crystal; space group; case; theory; remark; result
AlB3N2P2; Cm, no. 8; two-dimensional (2D) nanosheet, 2 layers thick; rSCAN; -; calculated minimum vertical band gap 2.384 eV
AgAl3As2Te2; P-4m2, no. 115; Se on the Te site, substituted fraction x = 1/8; vdW-DF2; -; "calculated largest eigenvalue gap in the neighborhood of the Fermi level 0.649 eV; calculated HOMO-LUMO energy gap ΔEHL 0.649 eV"
SrPd2P4; I4/mmm, no. 139; -; OFR2; -; average volume per atom 19.2 Å³ per atom
CsHg2GaTe4; I222; (001) surface, 18.9 Å film; HSEsol; -; calculated minimum vertical band gap 2.103 eV
Fe3Pt2Ni; C2/m, no. 12; (100) facet, 19.2 Å thick film; HSE; doubtful: it includes the strain energy of another functional's geometry; surface energy σ 1.35 J m⁻²
RbSiH3; P2_1/m, no. 11; (100) facet, 13.8 Å thick film; HISS+SOC; -; calculated electronic band gap 3.56 eV
Sc5AlN6; P-3m1; neutral N vacancy (site 3 of 3), 48-atom cell; r²SCAN; -; "calculated largest eigenvalue gap in the neighborhood of the Fermi level 0.305 eV; calculated HOMO-LUMO energy gap ΔEHL 0.000 eV"
Mn4Co5Ni; P4/mmm; Fe substituting for Mn (14-fold site), 12.5% Fe; r²SCAN; -; "D(E) averaged from about 0.4 eV below to about 0.4 eV above EF 0.783 states/eV per atom; near-EF spin polarization 6.83 %; total spin magnetic moment of the cell 40.84 μB; maximum spin magnetic moment on a single atom 3.304 μB"
Ta4WMo5; P4/mmm, no. 123; (110) facet, 6.8 Å thick film; r²SCAN; -; vacuum work function 4.70 eV
Co2PtNi; I4/mmm, no. 139; neutral Ni-on-Pt antisite defect, cell size N_atoms = 36; r²SCAN; -; "mean outward relaxation of the nearest neighbours around the defect -0.056 Å; largest displacement of a host atom 0.057 Å"
AgCu2Al2; P4/mbm; (100) surface, 3.6 Å film; GGA-PBEsol; -; calculated electronic band gap 0.00 eV
Nb2CrPt9; P4/mmm, no. 123; neutral Cr-on-Pt antisite defect (site 2 of 4), cell size N_atoms = 24; MS0; -; "D(E) averaged from about 0.4 eV below to about 0.4 eV above EF 0.591 states/eV per atom; near-EF spin polarization 9.11 %; total spin magnetic moment of the cell 11.49 μB; maximum spin magnetic moment on a single atom 3.500 μB"
TaWSe4; Pmma, no. 51; two-dimensional (2D) nanosheet, layer number N = 1; DFT-LDA; -; vacuum work function 5.70 eV
KLiBr2; Cmcm, no. 63; (010) facet, 7.2 Å thick film; HSE; -; calculated minimum vertical band gap 5.031 eV
Hf2RuRh; P4/mmm, no. 123; -; vdW-DF3-opt2; -; "single-crystal elastic constant C13 171.4 GPa; single-crystal elastic constant C33 250.6 GPa; single-crystal elastic constant C44 68.86 GPa; ν_VRH 0.362; vL (polycrystal) 4.504 km/s; polycrystalline shear wave velocity 2.097 km/s"
LaPdSi; I4_1md, no. 109; (110) facet, 12.0 Å thick film; HSE; -; vacuum work function 3.53 eV